Computed values

r2SCAN+rVV10 run on La2Ni3RhSi4 [P-4m2] finished: mean density of states in a window of roughly ±0.4 eV centred on EF = 0.536 states/eV per atom
DFT (PBEsol) run on AlB2-type B2Mo, Li_Mo center, on 1 of 18 sublattice sites finished: mean density of states in a window of roughly ±0.4 eV centred on EF = 0.458 states/eV per atom
GAM run on AlN6W5 [P3m1], W_Al[0] center, 48-atom host supercell finished: mean density of states in a window of roughly ±0.4 eV centred on EF = 0.527 states/eV per atom
r2SCAN meta-GGA run on Sc4AuCu2Ga [R-3m], Pt substituting for Au, 1 in 4 finished: mean density of states in a window of roughly ±0.4 eV centred on EF = 0.648 states/eV per atom
SOGGA11 run on Au5Mg4Y [P4/mmm] finished: mean density of states in a window of roughly ±0.4 eV centred on EF = 0.370 states/eV per atom
DFT (PBEsol) run on InPt2SrZn [I-4m2], Pt_In[0] center, 25-atom host supercell finished: mean density of states in a window of roughly ±0.4 eV centred on EF = 0.432 states/eV per atom
DFT-LDA run on ordered La4Si0.5Ge2.5 [I-4], La_i[0] center, 28-atom host supercell finished: mean density of states in a window of roughly ±0.4 eV centred on EF = 0.646 states/eV per atom
BEEF-vdW run on TaNb2ReS8 [Imm2], P substituting for S (site 3 of 4), 1 in 16 finished: mean density of states in a window of roughly ±0.4 eV centred on EF = 0.405 states/eV per atom
optB88-vdW run on GeSc [Pnma] finished: mean density of states in a window of roughly ±0.4 eV centred on EF = 0.525 states/eV per atom
DFT (PBEsol) run on Co3Cr [P4/mmm], Ir_Co center (next to 8 Co and 4 Cr), on 1 of 24 sublattice sites finished: mean density of states in a window of roughly ±0.4 eV centred on EF = 1.376 states/eV per atom, DOS spin polarization near EF = -16.94 %, highest spin magnetic moment among all atomic sites = 1.502 Bohr magnetons
DFT-LDA run on BrCoO2Sr [Cmcm] finished: mean density of states in a window of roughly ±0.4 eV centred on EF = 0.638 states/eV per atom, DOS spin polarization near EF = -91.22 %, highest spin magnetic moment among all atomic sites = 1.613 Bohr magnetons
HISS run on Cu6O8Sc [Fm-3m] finished: mean density of states in a window of roughly ±0.4 eV centred on EF = 0.326 states/eV per atom
DFT (PBEsol) run on MoCo2Al [Fm-3m] finished: mean density of states in a window of roughly ±0.4 eV centred on EF = 1.091 states/eV per atom, DOS spin polarization near EF = -6.77 %, highest spin magnetic moment among all atomic sites = 1.116 Bohr magnetons
HSE12s run on Fe3MnNiPd [Pm], Au_Pd center, on 1 of 6 sublattice sites finished: mean density of states in a window of roughly ±0.4 eV centred on EF = 0.206 states/eV per atom, DOS spin polarization near EF = -11.54 %
GAM run on SrMoF6 [R-3], O substituting for F, 16.7% O finished: mean density of states in a window of roughly ±0.4 eV centred on EF = 0.025 states/eV per atom, DOS spin polarization near EF = 98.06 %, total magnetic moment per cell = 1 Bohr magnetons, highest spin magnetic moment among all atomic sites = 0.938 Bohr magnetons
DFT-LDA run on MoS8VW2 [Imm2], Va_S[0] center (site 4 of 4), 24-atom host supercell finished: mean density of states in a window of roughly ±0.4 eV centred on EF = 0.292 states/eV per atom, total magnetic moment per cell = 0.002 Bohr magnetons, highest spin magnetic moment among all atomic sites = 0.001 Bohr magnetons
r2SCAN meta-GGA run on Fe4Mn3 [R3m] (remark: not the ground state; doubtful: the cells may be in different spin or electronic states, so their differences needn't come from the stated change) finished: mean density of states in a window of roughly ±0.4 eV centred on EF = 0.892 states/eV per atom, DOS spin polarization near EF = -51.38 %, highest spin magnetic moment among all atomic sites = 3.540 Bohr magnetons
M06-SX run on Ge6Ir7Sc4 [Im-3m] finished: mean density of states in a window of roughly ±0.4 eV centred on EF = 0.285 states/eV per atom
HSEsol run on GeLaSeY [R3m], Si_Ge center, on 1 of 7 sublattice sites (remark: doubtful: the average over energy may be far from the value at the Fermi level itself, and can even change the other way) finished: mean density of states in a window of roughly ±0.4 eV centred on EF = 0.195 states/eV per atom
HSE12 run on AsS2SeSn4 [P2/m] finished: mean density of states in a window of roughly ±0.4 eV centred on EF = 0.293 states/eV per atom
r2SCAN meta-GGA run on Se8Ta15Y [I4mm] finished: mean density of states in a window of roughly ±0.4 eV centred on EF = 0.505 states/eV per atom
HSE12 run on In4Mg9 [I4/m] finished: mean density of states in a window of roughly ±0.4 eV centred on EF = 0.315 states/eV per atom
r2SCAN meta-GGA run on Fe11Si5 [Pm-3m], Ag_Si center (site 1 of 3), on 1 of 10 sublattice sites finished: mean density of states in a window of roughly ±0.4 eV centred on EF = 0.764 states/eV per atom, DOS spin polarization near EF = -31.43 %, total magnetic moment per cell = 40.69 Bohr magnetons, highest spin magnetic moment among all atomic sites = 2.625 Bohr magnetons
DFT-LDA run on Ag3Mg3Pd2 [P-62m] finished: mean density of states in a window of roughly ±0.4 eV centred on EF = 0.325 states/eV per atom
r2SCAN meta-GGA run on Ag4Pt5Ti3 [Cm] finished: mean density of states in a window of roughly ±0.4 eV centred on EF = 0.711 states/eV per atom
DFT (PBEsol) run on LaP2Pt2Sr [P63/mmc], O_i[0] center, 36-atom host supercell finished: mean density of states in a window of roughly ±0.4 eV centred on EF = 0.328 states/eV per atom
DFT (PBEsol) run on Cs2I6Ta [Fm-3m], S_I center, on 1 of 24 sublattice sites finished: mean density of states in a window of roughly ±0.4 eV centred on EF = 0.621 states/eV per atom
r2SCAN meta-GGA run on In5SSe2Te2 [R3m], Cl_S center, on 1 of 4 sublattice sites finished: mean density of states in a window of roughly ±0.4 eV centred on EF = 0.341 states/eV per atom
r2SCAN+SOC run on NbS3TeW [Pmm2], Al_W center (10-fold site), on 1 of 4 sublattice sites finished: mean density of states in a window of roughly ±0.4 eV centred on EF = 0.378 states/eV per atom
DFT-LDA run on Ag12AlZn3 [P4/mmm] finished: mean density of states in a window of roughly ±0.4 eV centred on EF = 0.295 states/eV per atom
HSE06 hybrid DFT run on Cu4O3 [I41/amd], Ge_O center (site 2 of 2), doped with 16.7% germanium finished: mean density of states in a window of roughly ±0.4 eV centred on EF = 0.057 states/eV per atom, DOS spin polarization near EF = -18.24 %, total magnetic moment per cell = 2 Bohr magnetons, highest spin magnetic moment among all atomic sites = 0.710 Bohr magnetons
HISS run on CaIn6Y [P4/mmm], La_Y center, on 1 of 4 sublattice sites finished: mean density of states in a window of roughly ±0.4 eV centred on EF = 0.391 states/eV per atom